DFT results

According to ωB97X-D3(BJ), the transition state of the gas-phase reaction CH3C(O)OH + Si(NH2)(OSiH3)3 → NH3 + Si(OSiH3)3(OC(O)(CH3)) (singlet path; second reactant: a molecular model of an amino group on oxide; surface modeled: silicon oxynitride) has a length of the H-O bond being cleaved of 1.36 Å, a H-O Mayer bond order (breaking bond) of 0.39, a length of the Si-N bond being cleaved of 1.82 Å, a Si-N Mayer bond order (breaking bond) of 0.92, a length of the forming H–N bond of 1.16 Å and a Mayer bond order (MBO) of the H–N bond being formed of 0.67.
According to PBEsol (partly with r2SCAN force constants) + T-matrix and Boltzmann transport, C_O in β-Ga2O3 [C2/m] (threefold (two tetrahedral Ga neighbors) O site, neutral, C relaxed off the site, 1e20 defects/cm³, axes b < c < a) (remark: the same calculation in r2SCAN missed its lab check) has a lattice thermal conductivity along the a axis at 300 K of 11.6 W/m·K, a b-axis lattice thermal conductivity κ_lat at 300 K of 18.5 W/m·K and a lattice thermal conductivity perpendicular to the ab plane at 300 K of 15.0 W/m·K.
At the rev-vdW-DF2 level, the Si-terminated C54-TiSi2(111) surface with one Si atom at 3.1 Å depth replaced by Pd (shortest axis a, longest axis c) (remark: the clean surface is partly reconstructed) shows a height h of Pd above the top atoms of the bare surface of -3.07 Å, a displacement Δr of Pd from its nominal lattice site of 0.05 Å, a nearest-neighbor Pd–Si distance of 2.52 Å, a nearest-neighbor Pd–Ti distance of 2.69 Å, a Bader effective charge of Pd of -0.92 e and a largest atomic displacement in the host lattice of 0.18 Å.
According to r2SCAN ΔSCF on r2SCAN+rVV10 geometries, a surface Al atom (bonded to 4 O, and to F of the adsorbate; 1.4 Å below the adsorbate-free surface's top heavy atom) beside reacted MoF6 (split into F5MoO (with O from the slab, with no bond to the surface) and F (on Al)) on amorphous Al2O3 with 7.2 OH per nm² (coverage 0.90 per nm²) (remark: its lab check passed, but had no case like this; one small patch, and a learned potential made the glass; the surface is metastable, as it has a lower form; includes a rearrangement of the slab; its calibration, in a metal, may not carry over; other products may be lower) has an EB(Al 2p3/2) (adsorbate-free surface E_vac = 0, calibrated to one experimental line) of 79.57 eV.
At the r2SCAN+rVV10//rev-vdW-DF2 level, SiH2SiH2 adsorbed on tetragonal MoSi2(110) with mixed Mo/Si termination (remark: the same calculation in rev-vdW-DF2 missed its lab check) shows a reaction energy of formation from gaseous SiH4 and gaseous H2 of -1.93 eV.
According to HSE06 on r2SCAN+rVV10 geometries, vacancy-compensated Zn-doped wurtzite Al0.67Sc0.33N (Zn on 18.8% of cation sites, vacancies on 6.25% of N sites) (stress-free, one Al23Sc16Zn9N45 SQS, homogeneous ferroelectric reversal along the path through the layered-hexagonal nonpolar reference) (remark: not checked against measurements) has a polarization reversal barrier of 44.7 meV per formula unit.
According to DD-r2SCAN + one-dimensional multiphonon theory with HSE06 coupling, Ni_Hf in m-HfO2 (net spin moment: 1 μB for charge -1, 2 μB for charge -2) (remark: the spin is unsure; the host also self-traps holes; from an extrapolated curve; near or past the s-wave limit, so it only shows fast capture; depends on where the coupling is taken; such values missed their lab check badly, and real capture can be far faster) has a hole capture cross-section σp at 300 K via direct multiphonon emission, defect charge q = -2 before capture of 7e-15 cm².
According to r2SCAN-D4//ωB97X-D3(BJ), gaseous InMe2(SMe) (name: (methanethiolato)dimethylindium) (remark: not checked against measurements) has a first vertical ionization energy of 8.43 eV, an adiabatic ionization energy (AIE) of 7.90 eV, an adiabatic electron affinity Eea of 0.65 eV and a vertical detachment energy of the anion of 1.40 eV.
According to one-shot HSE06 on r2SCAN+rVV10 orbitals and geometries, a free-standing (111) film of 5 cation layers cut from cubic P-43m ZrO2 (bare, held to its symmetry) (remark: not checked against measurements; keeps its phase only while its symmetry is held) has a surface energy σ (mean of both faces) of 1.1 J/m^2 and a total energy relative to the bulk m-phase (P21/c) of 432.5 meV per cation.
At the PBEsol level, polar orthorhombic HfO2 (space group 29) with a cation-site Ce fraction of 6.25% ((111) epitaxial film, biaxial strain of -1%, alloy modelled by one Hf30Ce2O64 SQS, spatially uniform switching where the spacer layers turn polar and the polar layers turn into spacers) (remark: not checked against measurements) shows an energy of the switched state referenced to the as-built state, dopants staying on the same sites of 0.0 meV per formula unit and a ferroelectric polarization Ps along c, half of the total reversal 2P_s of 53.2 μC cm⁻².
At the RPBE on rescaled r2SCAN geometries level, a free-standing 1.75 nm thick (100) film of CoSi [P213] (32 atomic layers, both faces Co/Si-terminated and cut 1.32 Å above the next Co/Si layer, 300 K, current along the less conductive in-plane <100> axis) (remark: not checked against measurements; functionals differ widely on its moments) shows a ballistic conductance per unit width of 3.98 G₀/nm, a ballistic conductance normalised to cross-sectional area of 0.173 ×10¹⁵ S/m², a ballistic conductance per area normalized to the bulk value of 2.30, a CRTA conductivity divided by the bulk value at identical τ of 1.77 and a relative contribution of the majority spin channel to the total ballistic conductance of 70 %.
At the r2SCAN level, an O atom (bonded to 1 In, 1 Ga and 2 Zn; to 1 In, 1 Ga and 1 Zn without the defect; 2.52 Å from the defect) at an O vacancy holding one H (charge +1; as H on metal; the missing O was bonded to 3 In and 1 Zn; nearest metals Zn at 2.1 Å, In at 2.1 Å, In at 2.6 Å, In at 2.8 Å and Ga at 3.0 Å) in InGaZnO4 in the amorphous phase (remark: not checked against measurements; a learned potential made the glass; the structure isn't a minimum in HSE06; without the cell's charged background, about 0.2 eV higher per unit of positive charge; with the core hole its sign may differ) shows a ΔEB(O 1s, initial state) with respect to the pristine-film O average of -0.09 eV and an O 1s binding energy shift in the initial-state approximation, relative to the same atom without the defect of 0.12 eV.
At the optB88-vdW//rev-vdW-DF2 level, CH3F(ads) on RhAl(110) with Al/Rh termination (remark: the same calculation in rev-vdW-DF2 missed its lab check) shows an adsorption energy (negative values indicate binding) of -0.30 eV and a formation energy referenced to gas-phase CH4, HF and H2 of 0.77 eV.
At the PBEsol level, wurtzite GaN with Sc on 50% of the cation sites ((0001) film at -2% biaxial strain, one quasi-random Ga24Sc24N48 cell, uniform polarization reversal through the layered hexagonal structure) (remark: the same calculation in r2SCAN+rVV10 missed its lab check; real films switch at far lower fields) shows an intrinsic Ec from the steepest slope of the path (forward) of 21.2 MV/cm and an Ec (intrinsic, max. path slope, backward) of 21.0 MV/cm.
According to RPBE, Hf_Al in θ-Al2Cu (remark: not checked against measurements) has a V_rel of 5.3 Å³, a strain derivative of the formation energy under tensile biaxial strain in the (001) plane of 16 meV/% and a formation energy change per unit tensile strain under [100] uniaxial stress of 5 meV/%.
At the rev-vdW-DF2//r2SCAN+rVV10 level, the reaction F* + HfCp(NMe2)3 → NMe2* + Hf(C5H5)F(NMe2)2 (HfCp(NMe2)3 = (cyclopentadienyl)tris(dimethylamido)hafnium) on amorphous Si3N4 functionalized with fluorine at 4.3 atoms/nm² and NH at 4.3 groups/nm² (lateral cell area: 1.16 nm²) (remark: not checked against measurements; its edge-sharing tetrahedra may be unusually reactive; one patch of a glass that a learned potential made; the product isn't quite the equation's; the slab has a lower form) shows an E(separated products) − E(separated reactants) of -0.63 eV.